Computed values

1. 33R-SiC: r²SCAN electron Fröhlich coupling constant 0.404, stabilisation energy of the electron polaron 49 meV, electron effective mass including polaronic renormalisation 0.57 m_e, Fröhlich α (holes) 0.678, polaronic binding energy of a hole 83 meV
2. Ba2MgO3 (C2/c): r²SCAN electron Fröhlich coupling constant 4.89, stabilisation energy of the electron polaron 254 meV
3. brannerite-type ZnV2O6: r²SCAN electron Fröhlich coupling constant 3.48, stabilisation energy of the electron polaron 224 meV, electron effective mass including polaronic renormalisation 8.9 m_e, hole polaron effective mass 2.8 m_e
4. orthorhombic RhPO4 (Imma): r²SCAN electron Fröhlich coupling constant 1.19, stabilisation energy of the electron polaron 108 meV, electron effective mass including polaronic renormalisation 1.6 m_e, hole polaron effective mass 6.2 m_e
5. cubic CaMgNiH4 (P2_13): r²SCAN electron Fröhlich coupling constant 3.87, stabilisation energy of the electron polaron 134 meV, Fröhlich α (holes) 3.59, polaronic binding energy of a hole 124 meV
6. trigonal Bi4As2S3 (P-3m1): r2SCAN+rVV10 and r2SCAN electron Fröhlich coupling constant 0.655, stabilisation energy of the electron polaron 9.8 meV, electron effective mass including polaronic renormalisation 0.15 m_e
7. monoclinic C16H14K2N6O5 (C2): r2SCAN+rVV10 and r2SCAN electron Fröhlich coupling constant 5.63, Fröhlich α (holes) 9.95
8. CsNbO3 (P21/c): r²SCAN electron Fröhlich coupling constant 9.88
9. AgScSe2 (P212121): r²SCAN electron Fröhlich coupling constant 1.64, stabilisation energy of the electron polaron 50 meV, electron effective mass including polaronic renormalisation 2.2 m_e
10. rhombohedral SmSI (R-3m): r2SCAN+rVV10 and r2SCAN electron Fröhlich coupling constant 3.06, stabilisation energy of the electron polaron 78 meV, electron effective mass including polaronic renormalisation 3.9 m_e
11. trigonal ordered MgTe0.8S0.2 (P3m1): r2SCAN+rVV10 and r2SCAN electron Fröhlich coupling constant 1.01, stabilisation energy of the electron polaron 38 meV, electron effective mass including polaronic renormalisation 0.57 m_e
12. Ca5Ta4O15 (P-3c1): r²SCAN electron Fröhlich coupling constant 3.43, stabilisation energy of the electron polaron 256 meV, electron effective mass including polaronic renormalisation 3.9 m_e
13. orthorhombic Bi3NF6 (Pbcm): r²SCAN electron Fröhlich coupling constant 3.74, stabilisation energy of the electron polaron 174 meV, electron effective mass including polaronic renormalisation 2.2 m_e
14. monoclinic BaZnV2O7 (P2_1/c): r²SCAN electron Fröhlich coupling constant 9.89
15. orthorhombic CaP6N12H4 (Cmce): r²SCAN electron Fröhlich coupling constant 1.73, stabilisation energy of the electron polaron 153 meV, electron effective mass including polaronic renormalisation 1.2 m_e, Fröhlich α (holes) 2.79, polaronic binding energy of a hole 251 meV, hole polaron effective mass 5.0 m_e